formula & space group & case & method & remark & result \\
\hline
bilayer of α-In2Se3-type Ga2S3 (fourfold side down) on α-In2Se3-type Ga2S3 (fourfold side up) sliding from AcBbA BaAcB to AcBbA CbBaC stacking & - & stacking order: bottom → top, anions: uppercase & rev-vdW-DF2 & not checked against measurements; sensitive to the choice of valence shells; a change to the β form may be easier than sliding & sliding barrier (out of AcBbA CbBaC stacking) 15.34 meV per unit cell; sliding barrier per area (out of AcBbA CbBaC stacking) 1.354 meV/Å²; sliding barrier (out of AcBbA BaAcB stacking) 12.81 meV per unit cell \\
the gas-phase reaction [AlMe2Br]2 → 2 AlMe2Br & - & - & a collision-limit estimate on r²SCAN-D4//PBE0-D3(BJ) & not checked against measurements & upper limit of log10 k∞ (k∞ in s⁻¹) at 200 °C 5.8; upper limit of log10 k∞ (k∞ in s⁻¹) at 300 °C 8.1; upper limit of log10 k∞ (k∞ in s⁻¹) at 400 °C 9.6 \\
platinum dialuminide & Fm$\bar{3}$m & (100) surface, fluorite-type structure, 17.7 Å slab, with a stepped cut in a cell of 4.17 × 8.34 Å, on one of the slab's two faces, for the Pt atom 0.42 Å below the outermost atom & r2SCAN & - & Bader effective charge Q -2.58 e; d$_{min}$(Pt-Al) 2.398 Å \\
amorphous SiO$_{2}$ film surface with an areal OH density of 4.1/nm² & - & reaction [C5H9O2]* + MoCl5 → Cl* + [C5H9O2]MoCl4 at a full inhibitor layer of pivalic acid (bound by tBuCOOH + OH* → C5H9O2* + H2O; 2.8 per nm²), less one molecule per cell,, 1.45 nm² supercell, gas pressure 10 Pa & transition-state theory on HSE06-D3(BJ)//r²SCAN+rVV10 & not checked against measurements; a higher saddle may lie on the way; an unconfirmed saddle; one patch of a glass that a learned potential made; the slab has a lower form; with estimated vibrations & common logarithm of the forward reaction rate coefficient (per second, from the adsorbed state) at 400 °C -5.2 \\
hydrogen-passivated Si(100)-2×1 surface with a single H on every dimer atom & - & C atom (in C6H18N3Sn; bonded to 3 H and N; one of 6 alike) of reacted Sn(NMe2)4 (split into C6H18N3Sn (on Si) and C2H6N (on Si)), adsorption density 0.85 nm⁻² & HSE06 ΔSCF on r²SCAN+rVV10 geometries & its lab check passed, but had no case like this; other products may be lower & C 1s BE (vs. E$_{vac}$ of the adsorbate-free surface, one-point calibration to experiment) 290.04 eV \\
nickel incorporated at one Si lattice site 6.1 Å beneath the CoSi$_{2}$(111) surface (Si-terminated) & - & - & BEEF-vdW on rescaled rev-vdW-DF2 geometries & the same calculation in rev-vdW-DF2 missed its lab check on pure metals; the thin clean slab is slightly more stable with its upper planes slid & E$_{f}$(Ni_Si) referenced to solid Si and FM bulk Ni 0.65 eV \\
the gas-phase dissociative ionization e⁻ + AsH2(OSiMe3) → AsH2⁺ + OSiMe3 + 2 e⁻ & - & - & PBE0-D3(BJ)//ωB97X-D3(BJ) & not checked against measurements & thermochemical threshold E$_{th}$(0 K) 12.79 eV \\
interstitial H near the a-HfO$_{2}$/a-InGa$_{3}$Zn$_{2}$O$_{8}$ interface & - & site in a-InGa$_{3}$Zn$_{2}$O$_{8}$ at 0.2 Å from interface no. 1, bound to 1 O in the +1 state and to 1 Hf plus 1 Zn in the -1 state & HSE06 & one site in one model; a metastable level; this method missed its lab check & defect level (0/-1) above E$_{V}$ of a-InGa$_{3}$Zn$_{2}$O$_{8}$ 2.20 eV; E$_{c}$ − E(0/-1), amorphous InGa$_{3}$Zn$_{2}$O$_{8}$ 0.66 eV; defect level (0/-1) above E$_{V}$ of a-HfO$_{2}$ 1.65 eV; E$_{c}$ − E(0/-1), amorphous HfO$_{2}$ 3.91 eV \\
one Pb atom on free-standing monolayer 1H-MoS2 with two S vacancies, one in each face and as close as they can be & - & - & RPBE on r²SCAN+rVV10 geometries & not checked against measurements & through-sheet diffusion barrier from where the atom lands 4.98 eV \\
amorphous Al2O3 with 7.2 OH per nm² & - & reaction [C6H6N]* + Mo(C6H6)2 → [C6H6N]Mo(C6H6)* + C6H6 at a full inhibitor layer of aniline (bound by aniline + OH* → C6H6N* + H2O; 4.5 per nm²), 1.11 nm² cell, gas at 10 Pa & transition-state theory on optB88-vdW//r²SCAN+rVV10 & not checked against measurements; one patch of a glass that a learned potential made; the slab has a lower form; with estimated vibrations & Arrhenius activation energy of the gaseous product's desorption step, 250 °C 0.33 eV; log10(k$_{des}$/s⁻¹) of the gaseous product at 250 °C 11.9 \\
gaseous Zn(allyl)Me & - & name: (allyl)(methyl)zinc & binary-encounter-Bethe (BEB) theory on Hartree-Fock orbitals with an ωB97M-V threshold & not checked against measurements & peak electron-impact total ionization cross section (TICS) 13.5 Å²; incident electron energy at maximum ionization cross section 74 eV \\
cubic boron monoarsenide & F$\bar{4}$3m & nearest-neighbor V$_\text{B}$–H$_\text{i}$ pair, charge -2, atom: B with 4 As at 2.05 to 2.08 Å, 3.4 Å from the defect & PBEsol ΔSCF on r²SCAN geometries & such values missed their lab check, which had only other elements & ΔBE(B 1s) vs. defect-free bulk -0.93 eV \\